Computed values

## cubic PdSiAs (F-43m)
PBEsol results
heat of formation: -0.17 eV per atom

## tetragonal SnPb4Se5 (I4/mmm)
WC results
remark: doubtful: it includes the strain energy of another functional's geometry
heat of formation: -0.59 eV per atom

## monoclinic WTiNb2S8 (Cm)
PBEsol results
heat of formation: -0.85 eV per atom

## tetragonal Cu4Ni2La2P5 (I4/mmm)
PBE results
heat of formation: -0.71 eV per atom

## MoW3 (Fm-3m)
MACE-MPA-0 (machine-learned potential) results
heat of formation: 0.00 eV per atom

## C15 Ni2Ca (Fd-3m)
TPSS results
remark: doubtful: it includes the strain energy of another functional's geometry
heat of formation: -0.10 eV per atom

## VNbAs2Cl2 (P2/m)
PET-OMat-S (machine-learned potential) results
heat of formation: -0.64 eV per atom

## hexagonal VHfN2 (P-6m2)
SCAN results
remark: doubtful: it includes the strain energy of another functional's geometry
heat of formation: -1.44 eV per atom